Formula	System	Method	Remark	Arrhenius activation energy referenced to the adsorbed state at 250 °C [eV]	log10 of the frequency factor for reaction of the adsorbed molecule in s⁻¹ at 250 °C	Decadic logarithm of the rate coefficient in s⁻¹ for reaction out of the adsorbed state at 250 °C	log10 of the rate constant of the reverse reaction in s⁻¹ at 250 °C	log10 of the reactive sticking coefficient at 250 °C
model SiOCH: methylated a-SiO2, 2.8 Si-CH3 nm⁻², 1.4 OH nm⁻²	reaction O-H* + Si(nPr)(OMe)3 → O-Si(nPr)(OMe)2* + MeOH (Si(nPr)(OMe)3 = trimethoxy(propyl)silane), 10 Pa gas pressure, 1.45 nm² cell	transition-state theory on r2SCAN+rVV10	this method missed its lab check on sticking probabilities; one patch of a glass that a learned potential made; the saddle covers only part of the step; the slab may have a lower form	1.17	10.7	-0.5	-1.5	-11.6